{"compound": "cubic V₂AlO₄", "space_group": "Fd3̄m", "method": "DFT-PBEsol", "density of electronic states g(E) within roughly 0.4 eV on either side of the Fermi level [states/eV per atom]": 0.592}
{"compound": "monoclinic CuCr₂S₂Te₂", "space_group": "Cm", "system": "-2.25% biaxial strain in the (100) plane", "method": "DFT-PBEsol", "net magnetization [μB/atom]": 0.73}
{"compound": "trigonal ordered W₀.₅Mo₀.₅N", "space_group": "P3m1", "method": "WC", "V/N [Å3/atom]": 11.7}
{"compound": "trigonal Ti₄Al₂CN", "space_group": "P3̄m1", "method": "DFT-PBEsol", "V/N [Å3/atom]": 13.3}
{"compound": "Fe3Sb", "space_group": "Pm-3m", "method": "DFT-PBEsol", "computed bandgap energy [eV]": 0.00}
{"compound": "Mo2PtAg", "space_group": "Pmm2", "method": "DFT-PBE", "a [angstrom]": 2.745, "cell parameter along the b axis [angstrom]": 4.559, "c [angstrom]": 5.055, "density [g/cm^3]": 12.99, "mean NN distance [angstrom]": 2.745, "shortest bond length from Pt to its first coordination sphere [angstrom]": 2.745}
{"compound": "NaNbWO6", "space_group": "R3", "method": "SevenNet-0 (machine-learned potential)", "V/N [Å3/atom]": 13.4}
{"compound": "hexagonal In₂Mn₂N₃Cl₃", "space_group": "P6̄m2", "system": "on the lattice of Y2Mn2N3Cl3", "method": "DFT-PBE", "computed bandgap energy [eV]": 0.00}
{"compound": "tetragonal RuCoTiSi₆", "space_group": "I4mm", "method": "DFT-PBEsol", "V/N [Å3/atom]": 14.4}
{"compound": "rhombohedral ZrNb₂Mo₃Co₇", "space_group": "R3m", "method": "SevenNet-l3i5 (machine-learned potential)", "bulk modulus [GPa]": 227}
{"compound": "GaSb", "system": "sheet", "method": "SevenNet-l3i5 (machine-learned potential)", "formation energy [eV atom⁻¹]": 0.05}
{"compound": "WMo₂SnTe₈", "system": "sheet, +1.5% uniaxial strain in its plane, at right angles to a shortest lattice vector", "method": "PBE+D3(BJ)", "remark": "doubtful", "WF [eV]": 4.55}
{"compound": "ScAl2BN4", "space_group": "P3m1", "method": "DFT (LDA)", "remark": "doubtful: it includes the strain energy of another functional's geometry", "formation energy [eV atom⁻¹]": -1.42}
{"compound": "AlAs", "system": "+0.75% biaxial strain in the (001) plane", "method": "PET-OMat-S+D3(BJ) (machine-learned potential)", "strain-induced change in total energy [meV/atom]": 0.774, "mean in-plane stress σ∥ (positive = tensile) [GPa]": 0.757}
{"compound": "tetragonal Pb₂SnSe₂Te", "space_group": "I4mm", "system": "-2.25% uniaxial strain along [100], other dimensions held", "method": "DFT-PBEsol", "strain-induced change in total energy [meV/atom]": 4.191, "σ (uniaxial, tension positive) [GPa]": -2.022}
{"compound": "Cd3Zn3S5Te", "space_group": "P3m1", "method": "PET-OMAD-S (machine-learned potential)", "formation energy [eV atom⁻¹]": -0.63}